Calculations on CoH on Al/Co-terminated CoAl(110) with rev-vdW-DF2 (remark: this method missed its lab check) yield a formation energy using bulk cobalt and the gas-phase H2 molecule as references of 0.62 eV.
Calculations on Si(CH3)(OC(CH3)(CHC(CH3)(O)))/Mo(110) with optB88-vdW//rev-vdW-DF2 (remark: the same calculation in rev-vdW-DF2 missed its lab check) yield a ΔE_form (ref. CH4(g), SiH4(g), H2O(g), H2(g)) of 1.60 eV.
Calculations on SiF2I adsorbed on Si-terminated PtSi(011) (axes b < a < c) with RPBE//rev-vdW-DF2 (remark: the same calculation in rev-vdW-DF2 missed its lab check) yield a ΔE_form (ref. HF(g), SiH4(g), HI(g), H2(g)) of -3.36 eV.
With RPBE//rev-vdW-DF2, we obtain for the CH2CHC(O)CHCC adsorbate on Rh(211) (remark: the same calculation in rev-vdW-DF2 missed its lab check) a formation energy E_f with respect to gaseous CH4, H2O and H2 of 8.43 eV.
With r2SCAN+rVV10//rev-vdW-DF2, we obtain for Co(CH2CHCH)(CO)3 on Co/Si-terminated CoSi(100) (remark: the same calculation in rev-vdW-DF2 missed its lab check; the slab's lower magnetic state isn't used) a formation energy w.r.t. Co(s) + CH4(g) + H2O(g) + H2(g) of 8.05 eV.
With rev-vdW-DF2, we obtain for the CHC(CH)OH adsorbate on Ni(111) (remark: this method missed its lab check) a formation energy E_f with respect to gaseous CH4, H2O and H2 of 3.39 eV.
With r2SCAN+rVV10//rev-vdW-DF2, we obtain for the CH2C(O)CHCCHC adsorbate on Ir(111) (remark: the same calculation in rev-vdW-DF2 missed its lab check) a formation energy E_f with respect to gaseous CH4, H2O and H2 of 6.36 eV.
With RPBE//rev-vdW-DF2, we obtain for MoHCp2 adsorbed on Mo/N-terminated β-Mo2N(001) (remark: the same calculation in rev-vdW-DF2 missed its lab check) a formation energy referenced to solid Mo and gas-phase CH4 and H2 of 12.44 eV.